the Ir₂Si(010) surface (space group Pnma, orthorhombic) (slab thickness = 8.0 Å) was studied in DFT (PBEsol), where its theoretical Eg equals 0.00 eV.
Cl substituting for Br (next to 2 Mg and 1 Ni) in Mg2NiBr6 (space group C2/m) (1 in 18) was studied in HSE06 hybrid DFT (remark: doubtful: it includes the strain energy of another functional's geometry), where its substitutional energy equals -0.40 eV.
Within SOGGA, the Ti₄CoZn₃(110) surface (space group P4/mmm, tetragonal) (slab thickness = 10.7 Å) is found to have an electron work function of 4.22 eV.
Within r²SCAN+rVV10, substitutional molybdenum on the niobium site (Mo_Nb) (next to 1 C and 4 N) in AlNbCN (space group P3m1, trigonal) (1/12 substitution) is found to have an electronic DOS in a window of about ±0.4 eV centered on the Fermi energy of 0.163 states/eV per atom.
Within HSE06+D3, a 2D form of GaAlSeS (space group P3m1, trigonal) (2 ML) (remark: doubtful) is found to have a conduction band minimum below the vacuum level of 3.22 eV.
Substitutional lithium on the aluminum site (Li_Al) (next to 1 C and 3 N) in Al₈C₃N₄ (space group R3̄m, rhombohedral) (1/24 substitution) was studied in DFT (PBEsol), where its substitutional energy equals 3.00 eV.
the LaO₃(001) surface (space group Cmcm, orthorhombic) (slab thickness = 8.3 Å) was studied in rMS-RPBEl, where its VBM depth below vacuum equals 4.11 eV.
Within vdW-DF-cx, a neutral Ag vacancy in BaMg2AgSi (space group I4mm) (25-atom cell) is found to have an electronic DOS in a window of about ±0.4 eV centered on the Fermi energy of 0.462 states/eV per atom.
the CaMg₅As₄(112̄0) surface (space group P3̄m1, trigonal) (slab thickness = 8.6 Å) was studied in r2SCAN meta-GGA, where its surface energy per unit area equals 0.87 J/m2.
the CaZrIr₂(110) surface (space group P4/mmm, tetragonal) (slab thickness = 6.8 Å) was studied in HSE06 hybrid DFT, where its electron work function equals 3.79 eV.
the K₂AuAgO₄(010) surface (space group Amm2, orthorhombic) (slab thickness = 6.4 Å) was studied in HSEsol, where its VBM depth below vacuum equals 4.99 eV.
Within HSE06 hybrid DFT, the SrLaPt₂As₂(112̄0) surface (space group P3̄m1, trigonal) (slab thickness = 4.3 Å) is found to have an electron work function of 3.60 eV.
NaSnF₂Br (space group P2₁/m, monoclinic) was studied in HSE06 hybrid DFT, where its cell volume per atom equals 21.3 Å³/atom.
Within r2SCAN meta-GGA, the CaCu₉Cd₂(100) surface (space group P4/mbm, tetragonal) (slab thickness = 12.4 Å) is found to have an electron work function of 4.39 eV.
Within r²SCAN+rVV10, substitutional bismuth on the tellurium site (Bi_Te) (next to 3 Ba, 2 Ca and 1 Sr) in Ba₂SrCaTe₄ (space group P2/m, monoclinic) (1/16 substitution) is found to have a total spin magnetic moment of the cell of 1 Bohr magnetons and a maximum site-projected spin moment of 0.488 Bohr magnetons.
NiCuAl₄ (space group P3̄m1, trigonal) was studied in LAK, where its electronic DOS in a window of about ±0.4 eV centered on the Fermi energy equals 0.351 states/eV per atom.